First-principles data

Ag1 Ni1 Ru2 (Cmmm), Ir dopant on a Ru site (Ir_Ru), 1 out of 18; GGA-PBEsol; density of states N(E) averaged over approximately EF ± 0.4 eV 1.423 states/eV per atom
ordered In0.75Al0.25Sb (Amm2); r²SCAN; unit-cell edge length a 4.567 Å; lattice parameter b 9.133 Å; c 12.91 Å